Calculated properties

HfMn2Ga5 in C2/m, Ta on the Hf site, on 1 of 4 sublattice sites; HSE06; D(E) averaged from about 0.4 eV below to about 0.4 eV above EF: 0.272 states/eV per atom; spin polarisation in the vicinity of the Fermi level: -8.42 %; cell spin magnetic moment: 26.75 Bohr magnetons; maximum spin magnetic moment on a single atom: 3.687 Bohr magnetons
Mg2Cd3Zn3O8 in Pm, neutral Zn-on-Mg antisite (site 1 of 2), 32-atom cell, chemical potentials of the pure elements; optB88-vdW (remark: doubtful: it includes the strain energy of another functional's geometry); ΔEf: 2.67 eV
(10-10)-oriented Rh2Au3Zn4 surface in P-3m1, film 3.7 angstroms in thickness; vdW-DF3-opt1 (remark: doubtful: it includes the strain energy of another functional's geometry); surface formation energy: 1.54 J m⁻²
(010)-oriented GaO surface in Immm, film 9.9 angstroms in thickness; r2SCAN+D3(BJ); surface formation energy: 0.75 J m⁻²
NbMo in P4/nmm; r²SCAN; a-axis length: 4.549 angstrom; c-axis length: 6.442 angstrom; D_calc: 9.410 g cm⁻³; average nearest-neighbor distance: 2.773 angstrom; min. internuclear distance: 2.760 angstrom
In4Au3SnBi in P3m1, Ge on the In site (site 4 of 4), on 1 of 16 sublattice sites; PET-MAD-S 1.6 (machine-learned potential); substitution energy E_sub: 0.79 eV
(010)-oriented Cs2WO2F4 surface in C2/m, film 6.1 angstroms in thickness; HSE06; average nearest-neighbor distance: 2.105 angstrom; slab thickness between the outermost nuclei: 5.227 angstrom; min. internuclear distance: 1.801 angstrom
CsRbLiCdF6 in F-43m; SevenNet-0 (machine-learned potential); formation energy per atom: -2.34 eV/atom
rock-salt ScS in Fm-3m, Bi substituting for Sc, 1 in 27; PBEsol (remark: doubtful); substitution energy E_sub: 5.49 eV
Pt4S3Se3Te2 in Cm, sheet, 2 ML; HISS+SOC; computed bandgap: 0.27 eV
RuRh2Pt in I-4m2, neutral Pt-on-Rh antisite (site 1 of 2), periodic cell with 32 atoms; PBEsol; D(E) averaged from about 0.4 eV below to about 0.4 eV above EF: 1.210 states/eV per atom
CsB2TaO6 in Pmn21, P substituting for O (site 1 of 4), 1 in 24; r²SCAN; substitution energy E_sub: 6.68 eV
delafossite CuAlO2 in R-3m, Ta on the Cu site, dopant: Ta, 11.1%; r²SCAN; cell spin magnetic moment: 2 Bohr magnetons
(110)-oriented Zr3ZnO surface in Cmcm, film 6.5 angstroms in thickness; r²SCAN; computed bandgap: 0.00 eV
TaMoRh8 in Cmmm; PET-OMat-S (machine-learned potential); transverse elastic wave velocity in the polycrystal: 3.117 km/s; θD^el: 423.0 K
AlIn3Br12 in C2; HSE06+D3; mixing energy relative to InBr3 and AlBr3 in the C2/m structure: 3.500 meV atom⁻¹
(10-10)-oriented Y3IrNi2Al3 surface in P-62m, film 18.1 angstroms in thickness; HSE06; work function φ: 2.99 eV
orthorhombic RuB2, Ga on the Ru site, on 1 of 8 sublattice sites; r2SCAN-L; D(E) averaged from about 0.4 eV below to about 0.4 eV above EF: 0.287 states/eV per atom
Cd6Te5Se in I222; MACE-MPA-0 (machine-learned potential); bulk modulus B0: 42 GPa
Cd7ZnO8 in P4/mmm, Cu on the Cd site (site 3 of 4), on 1 of 14 sublattice sites; PBEsol; spin polarisation in the vicinity of the Fermi level: -36.52 %
NbNi2Te2Se in P21/m; rVV10; min. optical phonon freq. at Γ (imag. as negative): 49.65 cm⁻¹
(010)-oriented La3NiSi3 surface in Imm2, film 10.8 angstroms in thickness; LDA; work function φ: 3.67 eV
(110)-oriented antifluorite Mg2C surface, film 11.5 angstroms in thickness; HSE06; electron affinity (EA): 3.12 eV
HfTiV8Si6 in C2, neutral Hf-on-V antisite, 32-atom cell, from the pure elements; r²SCAN; ΔEf: 0.26 eV